compound  symmetry  case  functional  result  experiment
BiInF<sub>6</sub>  Pmc2<sub>1</sub>  hydrogen in an interstitial position  the study of a defect in DD-RSH-CAM (with r²SCAN+rVV10's lattice and size correction)  DD-RSH-CAM donor level of H<sub>i</sub> below the conduction band minimum 1.27 eV; DD-RSH-CAM acceptor transition level of the defect relative to the valence band maximum 5.56 eV; distance of the deepest charge transition level from the closer band edge, calculated with DD-RSH-CAM 1.27 eV; formation energy of interstitial H⁺ with the Fermi level at the valence band maximum (DD-RSH-CAM, H<sub>2</sub> gas reference) -3.99 eV  -
K<sub>2</sub>Sn<sub>2</sub>O<sub>3</sub>  Pnma  -  r2SCAN  volumetric mass density 3.59 g/cm3; energy relative to competing phases 23 meV/atom; cohesive energy 3.94 eV per atom  K2Sn2O3 (rhombohedral, R-3m): density = 3.98 g/cm³
Zn2Be3Te5  P21  -  r2SCAN  ε<sub>∞</sub> (r2SCAN) 7.21  -
ReTc3O  P-3m1  -  r2SCAN  average volume per atom 14 Å³/atom  -
CdSc2S4  Fd-3m  -  r2SCAN  magnetic moment per atom 0.0 Bohr magnetons per atom  -
Ba5W4O15  P-3m1  -  r²SCAN+rVV10  ΔE<sub>f</sub> -2.9 eV per atom  -
MgAl<sub>2</sub>O<sub>4</sub>(1 1 0) surface  P4<sub>1</sub>22  -  r2SCAN  E<sub>surf</sub> 1.5 J/m^2  MgAl2O4 (spinel, Fd-3m): mean surface energy = 1.8 J/m² (surface enthalpy, derived indirectly, oxide melt solution calorimetry)
Cs<sub>2</sub>InGaF<sub>6</sub>  R3  -  HSE06  theoretical band gap 5.2 eV  -